Calculated properties

Formula & System & Functional & Remark & Result \\
\hline
the reaction HCHO* → HCO* + H* on Mo(110) precovered with 12.5 CO per nm² & 1.12 nm² cell & harmonic transition-state theory on r²SCAN+rVV10//rev-vdW-DF2 & the same calculation in rev-vdW-DF2 missed its lab check on clean surfaces' barriers; the barrier may be too high, as the path starts above the reactants' lowest state; any barrier to entering the layer is left out & common logarithm of the reaction probability per surface collision from the gas phase at 300 °C, layer blocking not included 0.0 \\
the reaction Ir(hfac)(CO)2* → Ir(CO)2* + hfac* on Ir(111) precovered with 11.2 Al per nm² & 1.61 nm² cell, hfac: hexafluoroacetylacetonate & harmonic transition-state theory on rev-vdW-DF2 & this method missed its lab check on clean surfaces' barriers; the surface itself rearranges; the search may have missed a lower arrangement of the layer; the saddle is mainly another motion than the bond's breaking; may be too fast, as any rise to the separated fragments isn't counted; further bonds break past the saddle & log10 of the reaction probability per incident gas molecule at 300 °C 0.0 \\
reaction Ru(cymene)(chd)* → Ru(chd)* + cymene* on Ru(0001) precovered with 5.0 O per nm² & 1.59 nm² cell, chd: 1,3-cyclohexadiene, cymene: p-cymene & harmonic transition-state theory on r²SCAN+rVV10//rev-vdW-DF2 & the same calculation in rev-vdW-DF2 missed its lab check on clean surfaces' barriers; any barrier to entering the layer is left out; DFT didn't follow the whole path; may be too fast, as any rise to the separated fragments isn't counted & common logarithm of the reaction probability per surface collision from the gas phase at 300 °C, layer blocking not included 0.0 \\
the reaction O2* → 2 O* on Rh(211) precovered with 2.8 CH2CHCH2 per nm² & 1.07 nm² cell & harmonic transition-state theory on r²SCAN+rVV10//rev-vdW-DF2 & the same calculation in rev-vdW-DF2 missed its lab check on clean surfaces' barriers; any barrier to entering the layer is left out; the slab's lower magnetic state isn't used & common logarithm of the reaction probability per surface collision from the gas phase at 300 °C, layer blocking not included 0.0 \\